Computed values

formula & space group & case & method & remark & result \\
\hline
tin silicide SnSi$_{3}$ & R3m, No. 160 & +3% uniaxial strain along [0001] & DFT (PBEsol) & - & strain-induced change in total energy 8.916 meV/atom; σ (uniaxial, tension positive) 4.013 GPa \\
Sn2RbAsBr2 & P-6m2 & strained +1.5% in shear between [1-100] and [11-20] & DFT (PBEsol) & - & strain-induced change in total energy 0.168 meV/atom; tangential stress 0.119 GPa \\
In$_{4}$N$_{3}$Cl$_{3}$ & Cm, No. 8 & +1% biaxial strain in the (001) plane & DFT (PBE) & doubtful: the cell may not be fully relaxed & strain-induced change in total energy 1.118 meV/atom; mean in-plane stress σ$_{∥}$ (positive = tensile) 0.467 GPa \\
ZrSnSe4 & P-3m1 & -2% biaxial strain in the (0001) plane & r2SCAN+D3(BJ) & - & strain-induced change in total energy 9.556 meV/atom; mean in-plane stress σ$_{∥}$ (positive = tensile) -3.008 GPa \\